A (100) thin film of RuCoGeSi (about 14 Å thick (on the ordered crystal's own axes), with Pb for the outermost Ge) was studied in PBEsol, where its average DOS within approximately ±0.2 eV of the Fermi level equals 0.596 states/eV per atom, its spin polarization near E$_{F}$ equals -6.89 % and its max. atomic spin moment m$_{s}$ equals 0.597 μB. A substitutional Ti impurity at the Nb site (Ti$_{Nb}$) in Nb$_{2}$N (niobium subnitride) in P-3m1, no. 164 (1 in 18) was studied in PBE, where its lattice parameter along the a axis equals 3.128 Å, its lattice constant c equals 4.847 Å, its mean dopant–neighbour distance over the 3 closest atoms equals 2.110 Å and its relative variation of the volume per atom equals -0.476 %. Within PBEsol, a (110) film of ThSiO4 (about 13 Å thick, with S for the outermost O) is found to have a computed direct band gap of 2.083 eV. ordered PtPdSe$_{3}$Te$_{0.5}$S$_{0.5}$ in P1, no. 1 was studied in HSEsol, where its computed energy gap equals 0.85 eV.